Computed values

HSE06 ΔSCF gives a Si atom (bonded to 3 Si at 2.43 to 2.50 Å; 2.5 Å from the defect's centre; 2.0 Å into the Si from the interface) at a Si vacancy with added 2 H (charge -1; spin moment 1 μB; 4.3 Å into the Si from the interface) in a stack of Si3N4 on Si(001) (remark: atoms' shifts narrowly missed their lab check; one small model of the interface; the mean of any spin-split line; includes a move of the unpaired electrons, which photoemission may not show; the frozen core made Si's shifts 12% too large in test molecules) a core-level Si 2p binding-energy shift (relative to the mean line inside the Si without the defect) of -0.56 eV. scalar-relativistic PBE0 gives an isolated pair of neutral Kr and Ru atoms (lowest electronic state found, relative to the separate atoms) (remark: not checked against measurements) an interaction energy (0.8 Å apart) of 477.5 eV, an interaction energy (0.9 Å apart) of 301.1 eV, an interaction energy (1 Å apart) of 189.7 eV, an interaction energy (1.1 Å apart) of 120.5 eV, an interaction energy (1.2 Å apart) of 77.23 eV and an interaction energy (1.3 Å apart) of 50.22 eV. HSE06 on r2SCAN geometries gives iron on a cadmium site at a coherent twin boundary (CTB) on (111) in cubic CdTe (space group F4̄3m) (ortho-twin, in the +1 charge state) (remark: not checked against measurements) a segregation energy (on the site nearest the fault plane, negative if bound, from the side of the polar fault on which the guest's energy is lower) of 0.005 eV. rev-vdW-DF2 predicts that Ir(CH₂CHCH₂)(CO)₃(ads) on Ir(111) (remark: a bond is so stretched that an adsorbate may be little more than its pieces; a ligand is bound by another atom than usual; some starts fell apart, so it may be short-lived) has a shortest bond from adsorbate Ir to surface Ir of 2.68 Å, a shortest bond from adsorbate C to surface Ir of 1.95 Å, a longest Ir-C bond length within the adsorbate of 2.26 Å, a longest C-C bond length within the adsorbate of 1.43 Å and a longest C-O bond length within the adsorbate of 1.24 Å. PBEsol ΔSCF on r2SCAN+rVV10 geometries predicts that a surface Ti atom (bonded to H and 8 Si, and to C of the adsorbate; level with the adsorbate-free surface's top heavy atom) beside reacted Pt(MeCp)Me3 (split into C3H9Pt (on Si and Ti) and C6H7 (on Ti)) on pristine C54 TiSi₂(001) (adsorption density 0.64 nm⁻²) (remark: its lab check passed, but had no case like this; the thin slab distorts; the surface is metastable, as it has a lower form; its calibration, in a metal, may not carry over; other products may be lower) has a core-level Ti 2p3/2 binding energy (from the Fermi level, calibrated to one measured line) of 454.05 eV. HSE06 at r2SCAN's lattice gives F on O's site next to interstitial H in monoclinic HfO2 (space group P21/c) (charge 0, at a 3-fold site of O, C1 symmetry, local vibrational mode: the 2nd highest of 3) a harmonic wavenumber of 1376 cm-1. PBE0-D3(BJ)//ωB97X-D3(BJ) gives the gas-phase dissociative ionization e⁻ + GeF4(NHMe2) → GeF4 + HNMe2⁺ + 2 e⁻ (remark: not checked against measurements) a thermochemical threshold energy at 0 K of 9.00 eV. DD-r2SCAN predicts that a Si-on-Hf antisite defect (Si_Hf) in hafnon (HfSiO₄) (global-minimum configuration found for each charge state) (remark: not checked against measurements) has a relaxation volume (charge -1, Fermi level at the valence band top) of 2.5 Å³ and a relaxation volume (charge -1, Fermi level at the conduction band bottom) of -1.4 Å³.